DFT results

With r²SCAN, we obtain for Pb6SSe5 [C2/m] (remark: without LO-TO splitting) a highest zone-center phonon of 166 cm-1.
With PBEsol, we obtain for BaYPd2Ga2 [P-3m1] a density of states within about 0.2 eV of the Fermi level of 0.689 states/eV per atom, a shear modulus (Hill average) of 16.91 GPa, a Young's modulus (Hill average) of 46.63 GPa, an elastic constant C11 of 106.2 GPa, an elastic constant C12 of 60.97 GPa and an elastic constant C13 of 49.16 GPa.